Calculated properties

Formula  Case  Method  Remark  E_ads for reactive adsorption from the gas phase (negative if exothermic) [eV]
H2O adsorbed on dehydrated a-SiO2 with strained, exposed Si sites and a free OH density of 1.4 nm⁻²  coverage 0.69 per nm², reacted: split into OH (on Si) and H (on O), 1 O-H bond opened  HSE06-D3//r2SCAN+rVV10  the same calculation in r2SCAN+rVV10 missed its lab check; one small patch, and a learned potential made the glass; the surface is metastable, as it has a lower form; other products may be lower  -1.94
SiMeCl3 adsorbed on amorphous HfO2 with 6.7 OH per nm²  coverage 0.84 per nm², reacted: split into SiCH3Cl2 (on O) and Cl (on Hf), 1 Si-Cl bond opened  r2SCAN+rVV10  not checked against measurements; one small patch, and a learned potential made the glass; other products may be lower  -2.03
C2H2 adsorption on Si(100)-2×1 with a single H on each atom of every dimer  coverage 0.85 per nm², reacted: 2 of its C on 1 Si, inserted into a surface bond, and in the surface 1 Si-Si bond opened  ωB97M-V//r2SCAN+rVV10  not checked against measurements; other products may be lower  -2.08